First-principles data

According to HSE06-D3(BJ) on r²SCAN+rVV10 geometries, a bilayer of GaSe-type Ga2SSe (S-Ga-Ga-Se from the bottom) on GaS in AbbA BaaB stacking (anion positions in capital letters, lowest plane first, strained to remove the lattice mismatch) (remark: not checked against measurements) has an electrostatic potential difference (vacuum above minus vacuum below) of 211.2 mV.

At the optB86b-vdW level, an antiparallel bilayer of CdCl2 on GaSe midway between AbbA BaC and AbbA CbA stacking (anion positions in capital letters, lowest plane first, strained to remove the lattice mismatch) (remark: not checked against measurements) shows an electrostatic potential difference (vacuum above minus vacuum below) of 38.4 mV.

According to optB86b-vdW, a bilayer of ZrSSe (Se-Zr-S from the bottom) on PtSe2 in AbC CaB stacking (anion positions in capital letters, lowest plane first, strained to remove the lattice mismatch) (remark: not checked against measurements) has an electrostatic potential difference (vacuum above minus vacuum below) of -105.2 mV.

According to optB86b-vdW, a bilayer of GaSe-type GaInS2 (S-Ga-In-S from the bottom) on PtSe2 in AbC CaaC stacking (sites lettered from the bottom, anions in capitals, strained to a common lattice) (remark: not checked against measurements) has an electrostatic potential difference (vacuum above minus vacuum below) of -281.3 mV.

At the HSE06-D3(BJ) on r²SCAN+rVV10 geometries level, a bilayer of GaSe-type GaInS2 (S-In-Ga-S from the bottom) on HfSe2 midway between AbC AbbA and AbC BccB stacking (anion positions in capital letters, lowest plane first, strained to remove the lattice mismatch) (remark: not checked against measurements) shows an electrostatic potential difference (vacuum above minus vacuum below) of 389.3 mV.

At the HSE06-D3(BJ) on r²SCAN+rVV10 geometries level, a bilayer of SnSSe (Se-Sn-S from the bottom) on ZrS2 in AbC BaC stacking (anion positions in capital letters, lowest plane first, strained to remove the lattice mismatch) (remark: not checked against measurements) shows an electrostatic potential difference (vacuum above minus vacuum below) of -319.4 mV.

At the optB86b-vdW level, a bilayer of HfSSe (Se-Hf-S from the bottom) on GaSe in AbbA CaB stacking (sites lettered from the bottom, anions in capitals, strained to a common lattice) (remark: not checked against measurements) shows an electrostatic potential difference (vacuum above minus vacuum below) of 67.4 mV, an interlayer shear phonon frequency with the layers treated as rigid of 11.4 cm^-1 and an interlayer breathing frequency ω_LB in the rigid-layer model of 26.0 cm^-1.

According to optB86b-vdW, an antiparallel bilayer of GaSe-type AlSe on GaSe in AbbA BaaB stacking (anion positions in capital letters, lowest plane first, strained to remove the lattice mismatch) (remark: not checked against measurements) has an electrostatic potential difference (vacuum above minus vacuum below) of 30.0 mV, an interlayer shear phonon frequency with the layers treated as rigid of 13.5 cm^-1 and an interlayer breathing frequency ω_LB in the rigid-layer model of 28.2 cm^-1.

At the optB86b-vdW level, a bilayer of GaSe-type GaInS2 (S-In-Ga-S from the bottom) on GaSe in AbbA BccB stacking (anion positions in capital letters, lowest plane first, strained to remove the lattice mismatch) (remark: not checked against measurements) shows an electrostatic potential difference (vacuum above minus vacuum below) of 235.0 mV, an interlayer shear phonon frequency with the layers treated as rigid of 14.1 cm^-1 and an interlayer breathing frequency ω_LB in the rigid-layer model of 26.7 cm^-1.

According to optB86b-vdW, a bilayer of GaSe-type GaInTe2 (Te-Ga-In-Te from the bottom) in AbbA AccA stacking (sites lettered from the bottom, anions in capitals) (remark: not checked against measurements) has an electrostatic potential difference (vacuum above minus vacuum below) of -149.5 mV.

At the rev-vdW-DF2 level, an antiparallel bilayer of Bi2SeTe2 in AbCaB CbAcB stacking (anion positions in capital letters, lowest atomic plane first) (remark: not checked against measurements) shows an electrostatic potential difference (vacuum above minus vacuum below) of 50.8 mV, an interlayer shear phonon frequency with the layers treated as rigid of 11.2 cm^-1, an interlayer breathing frequency ω_LB in the rigid-layer model of 18.5 cm^-1 and a mean on-site electrostatic potential of the top layer with respect to that of the bottom layer of 50.1 mV.

At the optB86b-vdW level, a bilayer of GaSe-type Ga2SSe (Se-Ga-Ga-S from the bottom) on GaSe in AbbA BaaB stacking (sites lettered from the bottom, anions in capitals, strained to a common lattice) (remark: not checked against measurements) shows an electrostatic potential difference (vacuum above minus vacuum below) of -264.2 mV, an interlayer shear phonon frequency with the layers treated as rigid of 13.1 cm^-1 and an interlayer breathing frequency ω_LB in the rigid-layer model of 26.6 cm^-1.

At the HSE06-D3(BJ) on r²SCAN+rVV10 geometries level, PtSSe(S-Pt-Se)/GaS in AbbA BaC stacking, PtSSe on top and its atoms listed from the bottom (anion positions in capital letters, lowest plane first, strained to remove the lattice mismatch) (remark: not checked against measurements) shows an electrostatic potential difference (vacuum above minus vacuum below) of 701.0 mV.

At the optB86b-vdW level, SnSSe(Se-Sn-S)/GaSe in AbbA CaB stacking, SnSSe on top and its atoms listed from the bottom (anion positions in capital letters, lowest plane first, strained to remove the lattice mismatch) (remark: not checked against measurements) shows an electrostatic potential difference (vacuum above minus vacuum below) of -356.8 mV, an interlayer shear phonon frequency with the layers treated as rigid of 14.4 cm^-1 and an interlayer breathing frequency ω_LB in the rigid-layer model of 26.1 cm^-1.

At the optB86b-vdW level, a bilayer of α-In2Se3-type In2Te3 (fourfold side down) in AbBcA AcCbA stacking (anion positions in capital letters, lowest atomic plane first) (remark: not checked against measurements; rough, as the gap is nearly or fully closed; a layer's own planes slip at some shifts, so it may keep its form only by symmetry) shows an electrostatic potential difference (vacuum above minus vacuum below) of -1396.4 mV.

At the HSE06-D3(BJ) on r²SCAN+rVV10 geometries level, an AP-stacked CdI2-type PbBr2 bilayer in the AbC AcB registry (anion positions in capital letters, lowest atomic plane first) (remark: not checked against measurements) shows an electrostatic potential difference (vacuum above minus vacuum below) of -34.3 mV.

At the HSE06-D3(BJ) on r²SCAN+rVV10 geometries level, the AbC BcA stacking configuration of the parallel CdCl2-on-HfSe2 bilayer (anion positions in capital letters, lowest plane first, strained to remove the lattice mismatch) (remark: not checked against measurements) shows an electrostatic potential difference (vacuum above minus vacuum below) of 20.4 mV.

At the HSE06-D3(BJ) on r²SCAN+rVV10 geometries level, a bilayer of GaSe-type Ga2SSe (Se-Ga-Ga-S from the bottom) on ZrS2 in AbC AccA stacking (anion positions in capital letters, lowest plane first, strained to remove the lattice mismatch) (remark: not checked against measurements) shows an electrostatic potential difference (vacuum above minus vacuum below) of -178.0 mV.

According to optB86b-vdW, SnSSe (Se-Sn-S from the top) on SnSe2 in the AbC AbC stacking (anion positions in capital letters, lowest plane first, strained to remove the lattice mismatch) (remark: not checked against measurements) has an electrostatic potential difference (vacuum above minus vacuum below) of 172.2 mV, an interlayer shear phonon frequency with the layers treated as rigid of 20.0 cm^-1 and an interlayer breathing frequency ω_LB in the rigid-layer model of 27.5 cm^-1.

At the HSE06-D3(BJ) on r²SCAN+rVV10 geometries level, a bilayer of H-MoSeTe (Se-Mo-Te from the bottom) in AbA AbA stacking (anion positions in capital letters, lowest atomic plane first) (remark: not checked against measurements) shows an electrostatic potential difference (vacuum above minus vacuum below) of 1544.8 mV.

At the optB86b-vdW level, an antiparallel bilayer of GaSe-type AlSe on ZrS2 in AbC AccA stacking (anion positions in capital letters, lowest plane first, strained to remove the lattice mismatch) (remark: not checked against measurements) shows an electrostatic potential difference (vacuum above minus vacuum below) of 95.6 mV, an interlayer shear phonon frequency with the layers treated as rigid of 17.4 cm^-1 and an interlayer breathing frequency ω_LB in the rigid-layer model of 36.2 cm^-1.

At the optB86b-vdW level, a bilayer of WSSe (Se-W-S from the bottom) on WSSe (S-W-Se from the bottom) in AbA BcB stacking (under a vertical pressure of 1 GPa, sites lettered from the bottom, anions in capitals) (remark: not checked against measurements) shows an electrostatic potential difference (vacuum above minus vacuum below) of -49.0 mV, an interlayer shear phonon frequency with the layers treated as rigid of 17.8 cm^-1, an interlayer breathing frequency ω_LB in the rigid-layer model of 31.6 cm^-1, a splitting between the two highest valence bands at K of 63 meV and a mean on-site electrostatic potential of the top layer with respect to that of the bottom layer of -46.5 mV.

At the HSE06-D3(BJ) on r²SCAN+rVV10 geometries level, a parallel bilayer of H-WTe2 on HfS2 in AbC CaC stacking (anion positions in capital letters, lowest plane first, strained to remove the lattice mismatch) (remark: not checked against measurements; rough, as the gap is nearly or fully closed) shows an electrostatic potential difference (vacuum above minus vacuum below) of 104.4 mV.